formula  space group  functional  result
trigonal SrBaNI  P3̄m1  DFT-PBEsol  shear modulus (Hill average) 22.51 GPa; Young's modulus (Hill average) 57.57 GPa; elastic constant C11 71.51 GPa; elastic constant C12 30.76 GPa; elastic constant C13 25.48 GPa
orthorhombic MgZnSnO₄  Imma  MACE-MPA-0+D3(BJ) (machine-learned potential)  shear modulus (Hill average) 65.30 GPa; Young's modulus (Hill average) 170.2 GPa; Poisson's ratio (Hill average) 0.303; longitudinal speed of sound in a polycrystal 6.467 km/s; transverse speed of sound in a polycrystal 3.438 km/s; elastic Debye temperature 503.9 K
tetragonal HfV₃Ru₄  P4/mmm  MACE-MPA-0 (machine-learned potential)  shear modulus (Hill average) 55.10 GPa; Young's modulus (Hill average) 151.5 GPa; elastic constant C11 301.8 GPa; elastic constant C12 139.5 GPa; elastic constant C13 187.3 GPa; elastic constant C33 207.6 GPa
cubic LiMgHgSb  F4̄3m  PET-OMat-S (machine-learned potential)  shear modulus (Hill average) 15.25 GPa; Young's modulus (Hill average) 40.83 GPa; elastic constant C11 77.90 GPa; elastic constant C12 24.40 GPa; elastic constant C44 10.27 GPa; Poisson's ratio (Hill average) 0.339
triclinic AgInSnTe₂Se₂  P1  MACE-MPA-0+D3(BJ) (machine-learned potential)  shear modulus (Hill average) 12.88 GPa; Young's modulus (Hill average) 33.88 GPa; highest zone-centre vibration of the computed cell 208.0 cm⁻¹; energy of mixing from AgInSnTe4 and AgInSnSe4 in the I-4 structure 2.161 meV/atom; Poisson's ratio (Hill average) 0.315; longitudinal speed of sound in a polycrystal 2.850 km/s
orthorhombic Ir₃PtAl₄  Pmmm  PET-OMat-S (machine-learned potential)  shear modulus (Hill average) 100.7 GPa; Young's modulus (Hill average) 260.9 GPa; Poisson's ratio (Hill average) 0.296; longitudinal speed of sound in a polycrystal 5.158 km/s; transverse speed of sound in a polycrystal 2.777 km/s; elastic Debye temperature 383.1 K
tetragonal CsRbCaCl₄  I4mm  PET-OMat-S (machine-learned potential)  shear modulus (Hill average) 7.24 GPa; Young's modulus (Hill average) 19.09 GPa; elastic constant C11 38.47 GPa; elastic constant C12 5.52 GPa; elastic constant C13 9.17 GPa; elastic constant C33 33.84 GPa
monoclinic TaNbGaB  Cm  PET-OMat-S (machine-learned potential)  shear modulus (Hill average) 92.14 GPa; Young's modulus (Hill average) 231.7 GPa; highest zone-centre vibration of the computed cell 681.0 cm⁻¹; energy of mixing from Ta2GaB and Nb2GaB in the R3m structure -0.142 meV/atom; Poisson's ratio (Hill average) 0.257; longitudinal speed of sound in a polycrystal 5.417 km/s